Crystal  Symmetry  Method  Remark  Frequency of the highest polar LO mode [1/cm]
C$_6$H$_4$Cl$_2$N$_2$NiS  Pmma  r2SCAN+rVV10 and HSE06  -  3228
luzonite Ga$_{0.75}$Al$_{0.25}$As  P$\bar{4}$3m  r2SCAN meta-GGA  -  370
double perovskite tricalcium tungstate  -  r2SCAN meta-GGA  -  748
BaCo$_2$Sn$_2$O$_7$  C2/m  r2SCAN+U and PBEsol+U  -  771
BaAgB$_3$S$_6$  Cc  r2SCAN meta-GGA  -  952
CH$_2$HgN$_5$  P2$_1$/c  r2SCAN and r2SCAN+rVV10  -  3513
CsTbS$_2$  R$\bar{3}$m  r2SCAN and r2SCAN+rVV10  -  292
Ca$_6$N$_2$Se$_3$  R$\bar{3}$c  r2SCAN meta-GGA  -  555
TiNb$_3$O$_6$  R$\bar{3}$  r2SCAN+U  -  752
Ag(AsF$_6$)$_2$  P$\bar{1}$  r2SCAN+rVV10 and HSE06  -  786
Sr$_3$Cu$_2$O$_5$  Immm  PBEsol+U  -  569
SnGeSe4  P-42c  r2SCAN and r2SCAN+rVV10  -  311
MgH$_4$C$_4$O$_6$  C2/c  r2SCAN meta-GGA  -  3311
SrGeV$_2$O$_8$  C2/c  r2SCAN meta-GGA  -  1021
Bi4MgO8  P1  r2SCAN meta-GGA  -  646
G-type lanthanum disilicate  -  r2SCAN meta-GGA  -  1123
CaMnTi(PO$_4$)$_3$  Cc  r2SCAN+U and HSE06  -  1260
ZrGeF$_6$  Fm$\bar{3}$m  r2SCAN meta-GGA  has imaginary modes  589
SrBiCuOSe$_2$  P2$_1$/m  r2SCAN meta-GGA  -  580
TlGaSe$_2$ (thallium gallium diselenide)  I4/mcm  r2SCAN and r2SCAN+rVV10  -  259
NaNd2OsO6  P21/c  r2SCAN and HSE06  -  689
MgFeP$_4$O$_{12}$  C2/c  r2SCAN+U and HSE06  -  1374
K$_3$Na$_2$LiTeO$_6$  Cc  r2SCAN meta-GGA  -  673
Ag2HgSiS4  I-42m  r2SCAN meta-GGA  -  523
SrTaSbO$_6$  P$\bar{3}$1c  r2SCAN meta-GGA  -  703
Ca$_7$H$_{12}$Cl$_2$  P$\bar{6}$  r2SCAN meta-GGA  -  1158
Yb(OH)$_2$Cl  Pnma  r2SCAN+rVV10 and HSE06  -  3706
stannite-type Cu$_2$ZnSiTe$_4$  -  r2SCAN and r2SCAN+rVV10  -  358
InSb3F18  P-3c1  r2SCAN and r2SCAN+rVV10  -  727
KSb  P2$_1$/c  r2SCAN and r2SCAN+rVV10  -  162
NiUO$_4$  Imma  r2SCAN+U and HSE06  -  781
NaEu(C$_2$O$_4$)(SO$_3$)·3H$_2$O  P$\bar{1}$  PBEsol+U  -  3544